DFT results

r2SCAN predicts that In₄RhCa in #63 has a Ca 3d partial density of states at the Fermi level per eV per Ca atom of 0.35, a Rh 4d partial density of states at the Fermi level per eV per Rh atom of 0.46, an In 5s partial density of states at the Fermi level per eV per In atom of 0.058 and an In 5p partial density of states at the Fermi level per eV per In atom of 0.34. r2SCAN gives Rh₃GeBi₂ in #36 a Rh 4d partial density of states at the Fermi level per eV per Rh atom of 0.55, a Ge 4s partial density of states at the Fermi level per eV per Ge atom of 0.067, a Ge 4p partial density of states at the Fermi level per eV per Ge atom of 0.25, a Bi 6s partial density of states at the Fermi level per eV per Bi atom of 0.052 and a Bi 6p partial density of states at the Fermi level per eV per Bi atom of 0.39. r2SCAN gives FeTi₄ in #139 a Ti 3d partial density of states at the Fermi level per eV per Ti atom of 0.81 and a Fe 3d partial density of states at the Fermi level per eV per Fe atom of 0.34. r2SCAN gives Ni₄Li₃Ge₄ in #217 a Ni 3d partial density of states at the Fermi level per eV per Ni atom of 0.40, a Ge 4s partial density of states at the Fermi level per eV per Ge atom of 0.035 and a Ge 4p partial density of states at the Fermi level per eV per Ge atom of 0.44. r2SCAN gives hexagonal C40 titanium disilicide a Ti 3d partial density of states at the Fermi level per eV per Ti atom of 0.78 and a Si 3p partial density of states at the Fermi level per eV per Si atom of 0.14. r2SCAN gives Ir5Ga3 in Cmmm an Ir 5d partial density of states at the Fermi level per eV per Ir atom of 0.72, a Ga 4s partial density of states at the Fermi level per eV per Ga atom of 0.065 and a Ga 4p partial density of states at the Fermi level per eV per Ga atom of 0.15. r2SCAN gives SnPd₄Mg₂Sb in #166 a Pd 4d partial density of states at the Fermi level per eV per Pd atom of 0.22, a Sn 5s partial density of states at the Fermi level per eV per Sn atom of 0.10, a Sn 5p partial density of states at the Fermi level per eV per Sn atom of 0.59, a Sb 5s partial density of states at the Fermi level per eV per Sb atom of 0.12 and a Sb 5p partial density of states at the Fermi level per eV per Sb atom of 0.45. r2SCAN gives BiGa₃Pt₄La₂ in #115 a Bi 6p partial density of states at the Fermi level per eV per Bi atom of 0.29.